With WC, we obtain for Sn$_4$C$_5$ (space group No. 12) an average DOS within approximately ±0.2 eV of the Fermi level of 0.560 states/eV per atom. With DFT (LDA), we obtain for AlMn$_2$Si (space group No. 139) (NSP calculation) an average DOS within approximately ±0.4 eV of the Fermi level of 1.453 states/eV per atom. Calculations on Pb2Mg2S3Se (space group R3m) with DFT-PBEsol yield a ΔH$_f$ of -0.93 eV atom⁻¹. Calculations on C$_8$H$_{10}$ClNO (space group No. 2) with HSE06+D3 yield a calculated E$_g$ (direct) of 3.986 eV. With DFT-r2SCAN, we obtain for In$_2$Mg$_2$Se$_3$Te$_2$ (space group No. 164) a m$_e$* of 0.29 m0. With r2SCAN+rVV10, we obtain for PtTaS$_4$ (space group No. 10) a ⟨d$_{NN}$⟩ (Ta site, 6-fold coordination) of 2.465 angstrom. Calculations on Mg$_5$Sr$_2$Si$_3$ (space group No. 99) with DFT-HSE06 yield an average DOS within approximately ±0.2 eV of the Fermi level of 0.188 states/eV per atom. With DFT-HSE06, we obtain for Al$_4$InAs$_4$Sb (space group No. 160) (+1% equibiaxial strain in (0001)) a m$_e$* of 0.11 m0. With PBEsol+SOC, we obtain for Li2SnF6 (space group P-31m) (on the lattice of Li2PbF6) a calculated band-gap energy of 5.00 eV. With DFT-PBEsol, we obtain for Bi$_2$BaS$_4$ (space group No. 63) (constrained to the SrBi$_2$S$_4$ lattice) a calculated band-gap energy of 0.84 eV. With DFT-HSE06, we obtain for PbNbAs (space group No. 129) an average DOS within approximately ±0.2 eV of the Fermi level of 0.326 states/eV per atom. With DFT (LDA), we obtain for Cu$_8$Co (space group No. 139) an average DOS within approximately ±0.2 eV of the Fermi level of 0.731 states/eV per atom, a degree of spin polarisation around E$_F$ of -56.37 % and a largest local spin magnetic moment μ$_{spin}$ of 1.071 μB. With DFT-HSE06, we obtain for Sn$_3$Ge$_3$Se$_5$Te (space group No. 99) (remark: doubtful: it includes the strain energy of another functional's geometry) a ΔH$_f$ of -0.24 eV atom⁻¹. With MACE-MPA-0 (machine-learned potential), we obtain for AgNb$_2$ (space group No. 139) a frequency of the lowest Γ-point optical mode (negative values denote imaginary frequencies) of 90.34 cm⁻¹. Calculations on TiHfS$_4$ (space group No. 12) with rev-vdW-DF2 yield a mean atomic volume of 20.4 A^3/atom. With DFT (LDA), we obtain for Fe3Pd4 (space group C2/m) a magnetic moment per atom of 1.41 μB per atom.